Computed values

Compound & Symmetry & Theory & Atomic volume [Å^3/atom] \\
\hline
CsInCl$_3$ & Fm$\bar{3}$m, no. 225 & AM05 & 33.7 \\
SrCd$_2$PbTeSe$_3$ & Pm, no. 6 & vdW-DF3-opt1 & 31.2 \\